DFT results

ZnO, copper substituting for zinc complexed with sulfur substituting for oxygen, charge +2, spin 1/2, about C1 symmetry, nucleus: Cu with 2 O at 1.82 Å, 1 S at 2.18 Å and 2 Zn at 2.59 to 2.72 Å, part of the defect and with the most spin by HSE (remark: not checked against measurements) → e²Qq/h for ⁶³Cu -36.2 MHz, asymmetry parameter η 0.13